We ran MS-B86bl on a Rb$_{4}$PtAs$_{2}$(11$\bar{2}$0) slab (R$\bar{3}$m) (11.6 Å thick film) and found that its work function Φ is 1.8 eV.